r²SCAN predicts that Mg2MnO4 in P4_122 (element: O, face: (0 0 1)) has an energy of a vacancy of O in a face of 2.79 eV. r2SCAN+U gives AgMo2(PO4)3 in C2 (element: O) an energy of a vacancy of O in a face of 3.33 eV. r2SCAN+U+rVV10 predicts that WMo2O8 in C2/m has an energy of a vacancy of O in a face of 3.13 eV. r2SCAN+U predicts that YFe2O5 in Pmmn has an energy of a vacancy of O in a face of 0.30 eV. r2SCAN+U predicts that W7PoO24 in P-1 (element: O) has an energy of a vacancy of O in a face of -0.29 eV. r²SCAN predicts that Sr3Ca3CuNi4O15 in P1 has an energy of a vacancy of O in a face of 0.45 eV. r2SCAN+U gives triclinic FeVO4 in P-1 an energy of a vacancy of O in a face of 2.67 eV. r²SCAN predicts that KBa5BiZn3Ge5O19(O2) in P2_1 has an energy of a vacancy of O in a face of -0.25 eV.